Computed values

Fe-Rh compound Fe₄Rh in C2/m
functional: DFT-r2SCAN
imaginary dielectric function ε2 (interband only) at 0.5 eV: 61
imaginary dielectric function ε2 (interband only) at 0.75 eV: 46
imaginary dielectric function ε2 (interband only) at 1 eV: 38
imaginary dielectric function ε2 (interband only) at 1.25 eV: 31
imaginary dielectric function ε2 (interband only) at 1.5 eV: 24
imaginary dielectric function ε2 (interband only) at 2 eV: 19

La-Pt-Ga compound LaPt₄Ga in Cmmm
functional: DFT-r2SCAN
imaginary dielectric function ε2 (interband only) at 0.5 eV: 81
imaginary dielectric function ε2 (interband only) at 0.75 eV: 59
imaginary dielectric function ε2 (interband only) at 1 eV: 44
imaginary dielectric function ε2 (interband only) at 1.25 eV: 34
imaginary dielectric function ε2 (interband only) at 1.5 eV: 25
imaginary dielectric function ε2 (interband only) at 2 eV: 21